PBEsol gives AgCo₈NiPt₂ (P2/m) (under uniaxial strain of -1% in the [010] direction) a V/N of 11.8 Å3/atom.

rev-vdW-DF2 predicts that Mo₃Te₈V (Imm2) has a V/N of 25.0 Å3/atom.

PBEsol predicts that CoGa₄IrSc₂ (Amm2) has a V/N of 15.8 Å3/atom.

HSE06 predicts that Pb₂SSe₇Sn₆ (Cm) has a V/N of 27.8 Å3/atom.

rev-vdW-DF2 predicts that NbSe₈Sn₃ (P3m1) has a V/N of 25.4 Å3/atom.

r2SCAN gives PtV₄ (Fmmm) (at 12 GPa) a V/N of 13.0 Å3/atom.

r2SCAN gives In3Ga2Bi5 (P4/mmm) a V/N of 28.0 Å3/atom.

HSE06 predicts that HfOSe (P4/nmm) (ε_biax = -1.5% in the (110) plane) has a V/N of 14.1 Å3/atom.

OFR2 gives CoFe₃N₄ (P4̄3m) (ε_biax = +1.5% in the (001) plane) a V/N of 9.4 Å3/atom.

PET-OMAD-S (machine-learned potential) gives O₆Pb₂SbTa (R3̄) (at 6 GPa) a V/N of 13.8 Å3/atom.

HSE06 predicts that Au₅Cr₃ (Cmmm) (at 4 GPa) (remark: not the ground state) has a V/N of 16.8 Å3/atom.

r²SCAN+D3(BJ) gives S₆SnTa₂ (C2/m) a V/N of 21.9 Å3/atom.